DFT results

## O-covered Mo(110) (0.50 ML, threefold sites, 2×1), surface Mo atom (bonded to O and 10 Mo, and to O of the adsorbate; 1.1 Å below the adsorbate-free surface's top heavy atom) beside intact adsorbed MeSO3H, at a coverage of 0.89/nm²
RPBE ΔSCF on r²SCAN+rVV10 geometries results
remark: its lab check passed, but had no case like this; at best metastable, as a reacted form is lower
EB(Mo 3d5/2) (EF = 0, calibrated to one experimental line): 228.15 eV
XPS chemical shift of Mo 3d5/2 from the substrate component: 0.25 eV